Q: What does SCAN give for RhSnPb (space group Cmce) (1 + 1 superlattice) (remark: doubtful: it includes the strain energy of another functional's geometry)?
A: The ΔEf is -0.23 eV per atom.

Q: What does r²SCAN+SOC give for ZrNb₂N (space group P4/nmm, No. 129)?
A: The DOS within ~0.4 eV of EF is 0.734 states/eV per atom.